compound, system, functional, remark, result
the aqueous oxidation of the Ge-Sn bond of GeF3-SnH3 (a cluster model of GeSn) by H2O2, "3 further explicit waters, etchant at 1 mol/L, multistep oxidation", ωB97M-V/C-PCM//B3LYP-D4, this method missed its lab check, "Gibbs free energy of the first intermediate (adduct) relative to the separated reactants at 25 °C 24.3 kJ/mol; Gibbs energy of the second transition state relative to the separated reactants (Sn-O forms, Ge-Sn breaks and Ge-O breaks, 25 °C) 76.4 kJ/mol; free-energy change at 25 °C from the separated reactants to the second intermediate (in which the bond is broken and the site left vacant) 26.5 kJ/mol; Gibbs energy of the third transition state relative to the separated reactants (Sn-O forms and Sn-O breaks, 25 °C) 47.5 kJ/mol; G(Int3) − G(separated reactants), bond broken, nothing in its place, 25 °C 39.4 kJ/mol"
"Si nitride Si-N scission by H3PO4 (Si(NHSiH3)2(NH2)-NH2 cluster, aqueous phase)", "explicit solvation by 3 further H2O, 1 mol dm⁻³ etchant, by an associative mechanism", ωB97M-V/SMD//B3LYP-D4, this method missed its lab check, "Gibbs free energy of the first intermediate (adduct) relative to the separated reactants at 25 °C -34.2 kJ/mol; TS2 free energy vs. free reactants (2 H transfers, 25 °C) -25.5 kJ/mol; ΔG of the second intermediate vs. separated reactants (adduct, 25 °C) -46.4 kJ/mol; ΔG(TS3, Si–N cleavage) vs. separated reactants at 25 °C -33.9 kJ/mol"